Calculated properties

crystal	space group	system	experiment	theory	remark	result
Li5MgHf18N24	Cm	(010) surface	-	DFT (r2SCAN)	-	surface energy 1.4 J/m²
FeO	Ama2	-	FeO (magnesiowustite, Fm-3m): bulk modulus 152 GPa (isothermal)	r2SCAN+U	-	bulk modulus 160 GPa
Ca₅Sm₂Rh	R-3m	-	-	DFT (r2SCAN)	4f levels left out	computed band gap 0.0 eV
Ba₂BiCdO₆	Fm-3m	(110) surface	-	DFT (r2SCAN)	-	work function 5.2 eV
Li6PTe4I3	R3	temperature: 300	-	Boltzmann equation in PET-MAD, on a structure that the potential relaxed and DFT didn't	-	share of the lattice thermal conductivity that is tunnelling between modes at 300 K by the Boltzmann equation in a learned potential 8.16 %; share of the heat-carrying phonons' scattering that is by four-phonon collisions at 300 K by the Boltzmann equation in a learned potential 13.8 %; free path beyond which half of the heat is carried at 300 K by the Boltzmann equation in a learned potential 43.7 nm; lattice thermal conductivity along a at 300 K by the Boltzmann equation in a learned potential 1.17 W/(m K); lattice thermal conductivity along b at 300 K by the Boltzmann equation in a learned potential 1.17 W/(m K); lattice thermal conductivity along c at 300 K by the Boltzmann equation in a learned potential 1.32 W/(m K)
Sc₂TeO₆	P4₂/mnm	-	-	DD-r2SCANH with spin-orbit coupling	-	excess of the least direct gap over the band gap by DD-r2SCANH 0.00 eV
Sc₃TiRh₄SbTe₃	P-43m	gap: HSE06, wavelength: 365, period: 100, width: 30, height: 150	-	Meep, on r2SCAN with the gap of HSE06	-	wire-grid extinction ratio at 365 nm 39.9 dB; wire-grid transmittance at 365 nm 63 %
Ti₉Ge₇	I-42m	-	-	DFT (r2SCAN)	-	resistivity times mean free path 34.3 10⁻¹⁶ Ω m²; resistivity times mean free path, along the best axis 19.5 10⁻¹⁶ Ω m²; resistivity times mean free path, along the worst axis 55.1 10⁻¹⁶ Ω m²; spin polarisation of the current, negative for the minority spin 0.00 %
HfTiNb4	P4/mmm	(110) surface	-	DFT (r2SCAN)	-	surface energy 2.0 J/m²
Ba₂AgScO₄	P4/mmm	-	-	DFT (r2SCAN)	-	net moment 0.0 μB per atom
In2TeS5	Pnma	(001) surface	-	r2SCAN+rVV10	perhaps lowered by a distortion	surface energy 0.4 J/m²
Zn₂GaO₂N	Cmc2₁	(130) surface	-	DFT (r2SCAN)	-	surface energy 1.4 J/m²
Au5ZnSi	P4/mmm	-	-	DFT (r2SCAN)	-	energy of formation -0.1 eV per atom
TlNi3ScHf3Te8	Cm	-	-	DFT (r2SCAN)	-	volume 32 Å³ per atom
Ac4Ge3	I-43d	-	-	DFT (r2SCAN)	-	volume 34 Å³ per atom
Mg₇NiO₈	P4/mmm	-	-	Meep, on r2SCAN+U with the gap of HSE06	-	wire grid's extinction ratio at 193 nm 3.4 dB; wire grid's transmittance at 193 nm 77 %